Simulation summary

crystal  symmetry  functional  volume per atom [Å^3/atom]
CsK2Au3Sb2  R-3m  PBEsol  30.8
Y2AuAg3  P4mm  HSE12  21.3
MnGaAl  P42/mmc  BEEF-vdW  16.2
ordered Hf2In0.5Ga0.5  Cmmm  PET-OMat-S (machine-learned potential)  21.2